Calculations on a B dopant on a C site (B_C) (site 3 of 5) in W2TiSi2C5 (R3m, #160) (1-in-20 replacement) with SOGGA11 yield a density of states N(E) averaged over approximately E_F ± 0.4 eV of 0.396 states/eV per atom. With HISS, we obtain for a Ta dopant on a Ti site (Ta_Ti) in TiAl7 (P2/m, #10) (1-in-4 replacement) a density of states N(E) averaged over approximately E_F ± 0.4 eV of 0.355 states/eV per atom. With PBEsol, we obtain for a neutral interstitial C atom (C_i) in MnCo5Al4 (P4/mmm, #123) (supercell of 40 atoms) a density of states N(E) averaged over approximately E_F ± 0.4 eV of 0.547 states/eV per atom, a M_tot per cell of 18.03 Bohr magnetons and a highest spin moment of any atom of 3.045 Bohr magnetons. With rVV10, we obtain for a neutral Se interstitial (Se_i) in HfPt4Se10 (P-3m1, #164) (supercell of 45 atoms) a density of states N(E) averaged over approximately E_F ± 0.4 eV of 0.255 states/eV per atom. With HISS, we obtain for a Br dopant on a Se site (Br_Se) (site 5 of 5) in Ta2Pt2Se5Te3 (P3m1, #156) (1-in-20 replacement) a density of states N(E) averaged over approximately E_F ± 0.4 eV of 0.323 states/eV per atom. Calculations on La8Rh5Co (I-4) with BLYP yield a density of states N(E) averaged over approximately E_F ± 0.4 eV of 0.625 states/eV per atom. With MS0, we obtain for BaYB12 (Fm-3m, #225) a density of states N(E) averaged over approximately E_F ± 0.4 eV of 0.071 states/eV per atom. With SG4, we obtain for a neutral Sr vacancy (V_Sr) (site 3 of 7) in ordered Ba0.0625Sr0.9375 (P4/mmm, #123) (supercell of 32 atoms) a density of states N(E) averaged over approximately E_F ± 0.4 eV of 1.417 states/eV per atom. With HSE06+D3(BJ), we obtain for Zr2Pt2SSe7 (P3m1, #156) a density of states N(E) averaged over approximately E_F ± 0.4 eV of 0.110 states/eV per atom. With PBEsol, we obtain for IrIn6Se2S (P1, #1) a density of states N(E) averaged over approximately E_F ± 0.4 eV of 0.236 states/eV per atom. With AM05, we obtain for Ti5VC2N4 (Cm, #8) a density of states N(E) averaged over approximately E_F ± 0.4 eV of 0.392 states/eV per atom. Calculations on Sr4SbP2 (I-42d, #122) with PBEsol yield a density of states N(E) averaged over approximately E_F ± 0.4 eV of 0.763 states/eV per atom. With MS-PBEl, we obtain for an Ag dopant on a Pt site (Ag_Pt) in Pt2Cu5Ge (Pbam, #55) (1-in-8 replacement) a density of states N(E) averaged over approximately E_F ± 0.4 eV of 0.333 states/eV per atom. With LDA, we obtain for Ti2Nb2CN3 (P4mm, #99) a density of states N(E) averaged over approximately E_F ± 0.4 eV of 0.444 states/eV per atom. With PBEsol, we obtain for a Co dopant on a Fe site (Co_Fe) (next to 8 Fe) in Fe6Si (R-3m, #166) (1-in-24 replacement) a density of states N(E) averaged over approximately E_F ± 0.4 eV of 0.908 states/eV per atom, a spin polarisation in the vicinity of the Fermi level of 16.19 %, a M_tot per cell of 47.72 Bohr magnetons and a highest spin moment of any atom of 2.368 Bohr magnetons. With HSEsol, we obtain for a neutral interstitial H atom (H_i) in MgY3Sc3Se8 (R-3m, #166) (supercell of 30 atoms) a density of states N(E) averaged over approximately E_F ± 0.4 eV of 0.246 states/eV per atom.